Compound & Symmetry & System & Method & ΔE relative to the P-3m1 ordered structure (67% unlike pairs) [meV atom⁻¹] \\
\hline
FeMo$_{2}$ & P-3m1, No. 164 & P-3m1 order with 42% unlike pairs & EAM (force field) & 53.09 \\